DFT results

r2SCAN+rVV10 gives the band of the O-H stretch of OH bonded to Al and Si (mixed with the O-H stretch of weakly hydrogen-bonded OH bonded to Si; one mode per cell) at the reacting site after the step O-SiMe3* + Al2Me6 → O-Al2Me5* + SiMe4 (earlier: SiMe3(NMe2) binds at O-H and loses NMe2 as HNMe2) on alpha-cristobalite SiO₂ (101) surface carrying 4.9 × 10¹⁴ single silanols/cm² (1.6 nm² surface cell) (remark: such values missed their lab check in r2SCAN+rVV10; the product may have lower forms; rough for a hydrogen-bonded group) an anharmonic wavenumber (Morse estimate) of 3534 cm-1.
r2SCAN+rVV10 gives the band of the O-H stretch of hydrogen-bonded OH bonded to two Al (the lower in wavenumber of 2 such; one mode per cell) at the reacting site before the step O-SiMe3* + AlMe3 → O-AlMe2* + SiMe4 (earlier: SiMe3(NMe2) binds at O-H and loses NMe2 as HNMe2) on (0001)-oriented α-Al₂O₃ with a hydroxylated surface (15.3 bridging OH sites/nm²) (1.4 nm² surface cell) (remark: such values missed their lab check in r2SCAN+rVV10; rough for a hydrogen-bonded group) an anharmonic wavenumber (Morse estimate) of 3387 cm-1.
r2SCAN+rVV10 gives the band of the antisymmetric N-H stretch of weakly hydrogen-bonded NH2 bonded to Hf and Si (one mode per cell) at the reacting site after the step N-H* + HfBr4 → N-HfBr3* + HBr on β-Si3N4(0001) with 6.0 NH2 and 6.0 NH per nm² (1.5 nm² cell) (remark: such values missed their lab check in r2SCAN+rVV10; the product may have lower forms; rough for a hydrogen-bonded group) an anharmonic wavenumber (Morse estimate) of 3364 cm-1.